First-principles data

formula, system, functional, remark, "ΔE_B(O 1s, initial state) with respect to the pristine-film O average [eV]", "O 1s binding energy shift in the initial-state approximation, relative to the same atom without the defect [eV]"
amorphous indium gallium zinc oxide with an atomic ratio of In:Ga:Zn = 2:3:1, "O atom (bonded to 3 In and 1 Ga; to 2 In and 2 Ga without the defect; 2.39 Å from the defect) at an O vacancy with one H 2.9 Å away (charge -1; as H on metal; the missing O was bonded to 2 In and 2 Ga; the metals nearest to the vacant site are Zn at 0.9 Å, In at 2.2 Å, In at 2.4 Å, Ga at 2.6 Å and Zn at 3.4 Å)", r2SCAN, "not checked against measurements; a learned potential made the glass; metals trap two of the electrons, and in HSE06 such forms are almost never as stable as charge +1; without the cell's charged background, about 0.2 eV higher per unit of positive charge; with the core hole its sign may differ", -0.01, -0.22